Within r2SCAN, Co$_2$TiGe(1 1 1) surface (Fm$\bar{3}$m, cubic) (terminated by half a layer of Ti over Co) is found to have a moment within spheres of topmost atoms (Co) of 1.20 μB.
BaCo$_3$O$_6$(0 0 1) surface (C2/m, monoclinic) (terminated by half a layer of Ba over 3 O) was studied in r²SCAN+U, where its surface energy equals 1.1 J/m2.
A dilute Sc impurity in α-Zr (P6$_3$/mmc, hexagonal) was studied in r2SCAN (remark: it replaces Zr), where its heat of solution from its element equals -0.13 eV, its heat of solution at saturation equals 0.05 eV, its change of volume equals 0.1 Å³ per solute atom and its strongest binding with a neighbouring vacancy equals -0.03 eV.
Within HSE06, a chemically disordered alloy of Sr$_x$Ba$_{1-x}$O$_2$ (x = 0.114) (I4/mmm, tetragonal) is found to have a calculated band gap of 3.9 eV.
The (100) surface of CaCr2Al10 (P4/nmm) (ending in half a plane of Al over 4 Al, CrAl, CrAl, 4 Al, 4 Al, Ca2Cr2Al2, 4 Al, 4 Al, CrAl, CrAl, 4 Al, 4 Al and Ca2Cr2Al2 and, on the other side, ending in half a plane of Al over Ca2Cr2Al2, 4 Al, 4 Al, CrAl, CrAl, 4 Al, 4 Al, Ca2Cr2Al2, 4 Al and 4 Al) was studied in r2SCAN, where its mean surface energy equals 1.29 J/m² and its mean tensile surface stress averaged over directions equals 0.4 N/m.
Within HSE06, interstitial oxygen in Pb$_2$Ti$_3$O$_8$ (C2/m, monoclinic) is found to have a transition level above valence band (0/-2) of 1.02 eV and a transition level below conduction band (0/-2) of 1.80 eV.
Within r²SCAN with HSE06 band edges, neodymium substituting for mercury in Mg$_4$HgS$_5$ (R3m, rhombohedral) (remark: further charges may be stable) is found to have a unpaired electrons outside 4f shells (charge +1) of 0.00 and a unpaired electrons outside 4f shells (charge 0) of 1.
Within r2SCAN, MoTe$_2$O$_7$(0 1 1) surface (P2$_1$/c, monoclinic) (terminated by half a layer of O over Te, from the bulk band edges) is found to have an electron affinity of 4.8 eV.
Within r²SCAN+rVV10, C$_{14}$H$_{14}$MnN$_{10}$ (P$\bar{1}$, triclinic) is found to have an exfoliation energy of 14.2 meV/Å², an exfoliation energy of 17 meV/atom, a layer ionisation energy of 3.68 eV and a layer electron affinity of 2.92 eV.
Within HSE06, a chemically disordered alloy of Zn(V$_x$Al$_{1-x}$)$_2$O$_4$ (x = 0.625) (I4$_1$/a, tetragonal) is found to have a calculated band gap of 2.9 eV.
Within r2SCAN, the (011) surface of CaSi2O5 (P-1) (ending in Si over O) is found to have a surface energy of 1.4 J/m2.
Nickel substituting for scandium in ScInSe$_2$ (R3m, rhombohedral) (in the growth environment that most promotes this defect) was studied in r²SCAN+rVV10 with HSE06 band edges (remark: further charges may be stable), where its formation energy with Fermi level in mid gap equals 1.62 eV.
Within r2SCAN, the (001) surface of GdRhIn2 (Cmcm) (ending in In over GdRh) is found to have a surface energy of 1.2 J/m2.
Tantalum substituting for tungsten in Li$_2$W$_2$O$_7$ (P$\bar{1}$, triclinic) (atomic position 2i: 0.19, 0.95, 0.84) was studied in DD-RSH-CAM, where its transition level above valence band (+2/+1) equals 2.03 eV, its transition level below conduction band (+2/+1) equals 4.85 eV, its transition level above valence band (+1/0) equals 2.66 eV, its transition level below conduction band (+1/0) equals 4.22 eV, its transition level above valence band (0/-1) equals 2.80 eV and its transition level below conduction band (0/-1) equals 4.08 eV.
Within HSE06, the (0001) surface of MgRhF6 (R-3) (ending in 3 F over Rh, from the bulk band edges) is found to have an ionization potential of 10.4 eV.
Interstitial scandium in ScInO$_3$ (R$\bar{3}$, rhombohedral) was studied in r²SCAN with HSE06 band edges (remark: further charges may be stable), where its transition level above valence band (+3/+2) equals 3.86 eV, its transition level below conduction band (+3/+2) equals 1.01 eV, its transition level above valence band (+2/+1) equals 4.63 eV and its transition level below conduction band (+2/+1) equals 0.25 eV.
Within r2SCAN, the (001) surface of TiGe2 (Cmcm) (ending in TiGe2 over TiGe2) is found to have a surface energy of 1.1 J/m2.
C on O's site next to Ga on Si's site in alpha-quartz SiO2 (P3221) was studied in PBE0 (remark: C_O–Ga_Si(+1) has rearranged away from the named sites; C_O–Ga_Si can rearrange into a lower defect), where its binding energy (positive if they attract) (C_O(+2) + Ga_Si(-1) → C_O–Ga_Si(+1)) equals 4.38 eV.
Fluorine substituting for oxygen in gamma-Y$_2$Si$_2$O$_7$ (crystallographic site 4e at (0.29, 0.55, 0.14), synthesis conditions most favoring the defect) was studied in r²SCAN with HSE06 band edges (remark: further charges may be stable), where its formation energy with Fermi level at valence band top (charge +1) equals -2.98 eV, its formation energy with Fermi level at valence band top (charge 0) equals 2.33 eV and its formation energy with Fermi level at valence band top (charge -1) equals 6.74 eV.
Within r²SCAN+rVV10, the (110) surface plane of Pr₂USe₅ (Pnma) (terminated by Se over Se, Se, Se and 2 Pr, from the bulk band edges) (remark: 4f levels left out) is found to have an ionization potential of 4.9 eV.
Within r²SCAN+rVV10 with HSE06 band edges, iron substituting for tin in SrSn$_3$S$_4$ (Pm, monoclinic) (Wyckoff site 1a, x = 0.21, y = 0, z = 0.51) is found to have a transition level above valence band (0/-1) of 0.94 eV and a transition level below conduction band (0/-1) of 0.14 eV.
GdCoC(1 0 0) surface (P4$_2$/mmc, tetragonal) (terminated by half a layer of Gd$_2$C over Co$_2$C) was studied in r2SCAN, where its outer atoms move out from slab middle (Gd) equals -0.30 Å and its outer atoms move out from slab middle (C) equals -1.16 Å.
Interstitial Ti in La2TiO5 (Pnma) was studied in HSE06, where its transition level above valence band (+4/+3) equals 2.88 eV, its transition level below conduction band (+4/+3) equals 2.25 eV, its transition level above valence band (+3/+2) equals 3.30 eV, its transition level below conduction band (+3/+2) equals 1.82 eV, its transition level above valence band (+2/+1) equals 4.08 eV and its transition level below conduction band (+2/+1) equals 1.04 eV.
Sn$_3$Se$_4$ (R$\bar{3}$m, rhombohedral) was studied in r²SCAN+rVV10, where its volume equals 26 Å³/atom.